Simulation summary

Formula  Space group  System  Method  Remark  Result
an isolated pair of neutral Ar and Cu atoms  -  lowest electronic state found, relative to the separate atoms  scalar-relativistic Hartree-Fock  not checked against measurements  pair interaction energy at an interatomic distance of 1.1 Å 47.57 eV; pair interaction energy at an interatomic distance of 1.2 Å 31.66 eV; pair interaction energy at an interatomic distance of 1.3 Å 21.06 eV; pair interaction energy at an interatomic distance of 1.4 Å 14.03 eV; pair interaction energy at an interatomic distance of 1.5 Å 9.420 eV; pair interaction energy at an interatomic distance of 1.6 Å 6.411 eV
non-crystalline In–Ga–Zn oxide with [In]:[Ga]:[Zn] = 5:1:3  -  O atom (neighbours Ga at 1.83 Å (which has 4 O), Zn at 1.92 Å (4 O), In at 2.12 Å (5 O)), undefected host, quenched structure no. 2, broadening width 1 eV, energies corrected to reproduce the experimental peak in ZnO  r2SCAN with a full core hole  such values missed their lab check; a learned potential made the glass  leading-edge position of the O K-edge XAS at σ_abs = 0.25 Mb 531.99 eV; spectral centroid Ec of the oxygen K-edge absorption in the range 528 to 548 eV 538.71 eV; O K-edge XANES peak energy (peak 1 of 3) 535.9 eV; O K-edge absorption peak energy (2nd of 3 peaks) 538.5 eV; O K-edge absorption peak energy (3rd of 3 peaks) 545.7 eV
out-diffusion of nitrogen at the Al-terminated (001) surface of θ-CuAl2  -  most weakly bound atom of a 9.6 atoms/nm² N adlayer (7 per cell), the rest remaining adsorbed, from its most stable site at a depth of 2.15–4.3 Å to its most stable subsurface site within 2.15 Å of the surface  RPBE on rescaled rev-vdW-DF2 geometries  not checked against measurements; the layer reconstructs the surface, and other reconstructions may be lower; a whole plane shifted sideways, so it may depend on the slab's size; metastable, as a structure with another adatom moved lies lower; a lower minimum on the inner side makes the barrier from there higher; the saddle leads to a state with another adatom moved  overall barrier height excluding zero-point energy 1.08 eV
bare AlN (10-10) substrate  -  Mg atom (bonded to 4 C, and to 2 N and Al of the surface) of intact adsorbed MgCp2, areal coverage of 1.08 per square nanometer  PBEsol ΔSCF on r2SCAN+rVV10 geometries  not checked against measurements; partly dissociated, with a bond stretched by over 18%  core-level Mg 2p3/2 binding-energy shift (relative to Mg bonded to 10 C in gaseous MgCp2) -0.87 eV
reaction Ru(NH2)(g) → Ru(g) + NH2(g)  -  -  CCSD(T)//ωB97X-D3(BJ)  not checked against measurements; an atom's spin-orbit lowering may be too small  BDE(0 K) 2.65 eV
a free-standing (111) film of 4 cation layers cut from cubic (Fm-3m) ZrO2  -  bare, held to its symmetry  HSE06 on r2SCAN+rVV10 geometries  not checked against measurements; keeps its phase only while its symmetry is held; the k-mesh can miss a band edge  E_vac − E_VBM averaged over both surfaces 7.88 eV; electron affinity χ (two-surface average) 2.67 eV; calculated E_gap (counting any surface states) 5.2 eV
amorphous In-Zn oxide (In:Zn = 1:1)  -  O atom (bonded to 1 In and 3 Zn; 3.87 Å from the defect) at interstitial H (charge -1; as H on metal; nearest metals In at 1.8 Å, Zn at 1.9 Å, In at 2.5 Å, In at 2.8 Å and Zn at 2.8 Å)  LAK on r2SCAN geometries  such values missed their lab check; a learned potential made the glass; usually not the lowest form at this charge  electric quadrupole coupling constant C_Q of the O-17 nucleus -1.33 MHz
gas-phase dissociation In(MeCp)Me2 → In(MeCp)Me + CH3  -  -  r2SCAN-D4//ωB97X-D3(BJ)  not checked against measurements  BDE(0 K) 2.22 eV
B20 CoSi  P213, no. 198  Sn_Si  DFT-r2SCAN  not checked against measurements  P_min, lowest principal value of the elastic dipole tensor Pij (P > 0 for expansion) 13.6 eV; second-largest principal component of the elastic dipole tensor (positive if the defect expands the lattice) 13.6 eV; largest eigenvalue of the defect force-dipole tensor (positive when the defect expands the lattice) 18.4 eV
4H-SiC  -  (Mg_Si + V_C) complex, 4H polytype, charge -1, spin 1/2, on the hexagonal site of C and the quasi-cubic site of Si, about Cs symmetry, nucleus: Si with 3 C at 1.88 Å, with the most spin  PBEsol on HSE06 geometries  the isotropic part lacks core polarization  ²⁹Si Fermi contact term -278 MHz; ²⁹Si dipolar hyperfine coupling T (A∥ = a_iso + 2T) -43.1 MHz
diamond (C)  -  Zn_C, charge state +1, 3 unpaired electrons, free-carrier scattering neglected, defect concentration 1 × 10²⁰ cm⁻³  HSE06 (partly with r2SCAN force constants) + T-matrix and Boltzmann transport  the same calculation in r2SCAN missed its lab check on dopants that give free carriers; leaves out scattering by the defect's spin or reorientation; from a small supercell, whose images affect the defect strongly  lattice thermal conductivity at 300 K with a boundary scattering length of 20 nm 65.0 W/(m K); lattice thermal conductivity at 300 K with a boundary scattering length of 100 nm 181 W/(m K); lattice thermal conductivity at 300 K with a boundary scattering length of 1000 nm 357 W/(m K)
amorphous Ga-Zn-O with Ga:Zn = 1:2  -  Ga atom (neighbours O at 1.80, 1.85, 1.85 and 1.87 Å; nearest metal Ga at 2.93 Å; 3.14 Å from the defect) at interstitial H (charge +1; as a hydroxyl; nearest metals Zn at 2.3 Å, Ga at 2.4 Å, Ga at 2.8 Å, Zn at 3.0 Å and Zn at 3.1 Å)  HSE06 ΔSCF on r2SCAN geometries  not checked against measurements; a learned potential made the glass; includes a lasting rearrangement of the glass; without the cell's charged background, about 0.2 eV higher per unit of positive charge  ΔEB(Ga 2p) with respect to the pristine-film Ga average -0.02 eV
the Σ11 (332)[1-10] symmetric tilt grain boundary in rock-salt TiC  -  -  RPBE  not checked against measurements  GBE (grain boundary energy) 2.032 J m-2
CHCCH* → CHCC* + H* on Mo(111)  -  -  RPBE//rev-vdW-DF2  not checked against measurements  surface reaction energy ΔE, each adsorbate in its own cell -0.21 eV
AlCl3* + ScI3* → AlCl3I* + ScI2* on Al3Sc(111) (Al/Sc termination)  -  -  r2SCAN+rVV10//rev-vdW-DF2  the same calculation in rev-vdW-DF2 missed its lab check; only an estimate, as no saddle converged; further bonds break past the saddle; the top lies below the separated reactants or products  activation energy relative to the separately adsorbed reactants 0.98 eV
adsorbate-free MnO(100)  -  reaction Mn* + BCl3(g) → [1 B in Mn's place, with 1 Cl adsorbed]* + MnCl2(g) at a top Mn atom (originally bonded to 5 O), A = 1.35 nm² per surface cell  r2SCAN+rVV10  not checked against measurements  conversion energy ΔE_conv -1.24 eV